DFT results

| formula | space group | functional | 3d-projected local density of states at the Fermi level per eV per chromium atom | 3d-projected local density of states at the Fermi level per eV per nickel atom | 2p-projected local density of states at the Fermi level per eV per boron atom |
|---|---|---|---|---|---|
| chromium nickel boride (Cr₂NiB₂) | P4/mbm | r2SCAN | 1.11 | 0.62 | 0.17 |